DFT results

r²SCAN gives a native Te interstitial in CdTe (charge 0, atom: Cd with 5 Te at 2.80 to 3.56 Å, 2.9 Å from the defect) a QTAIM atomic charge of Cd in the ground state of 0.62 e and a Δq_Bader(Cd) relative to the pristine bulk of 0.02 e. r²SCAN gives substitutional Cd on the Co site in CoSi₂ (space group No. 225) a QTAIM atomic charge q(Cd) of -0.42 e, a μ(Cd) of 0 μB and a closest Cd-Si contact of 2.57 Å. r²SCAN gives Cd migration by the vacancy mechanism in TiSi2 (space group Fddd) (on Si's site, paired with a vacancy of Si, axes a < b < c) a net atomic charge of Cd from Bader analysis, lowest-energy state of -0.16 e, a local magnetic moment on Cd in the most stable configuration of 0 μB, a ΔV_rel (ground state) of 8.8 Å^3, a minimum Cd-Ti distance in the ground state of 2.65 Å and a minimum Cd-Si distance in the ground state of 2.71 Å. r²SCAN predicts that substitutional Cd on the Ta site in Ta₄N₅ (space group No. 87) has a QTAIM atomic charge q(Cd) of 1.16 e, a μ(Cd) of 0 μB, an Ω_rel of 6.6 Å^3 and a closest Cd-N contact of 2.22 Å.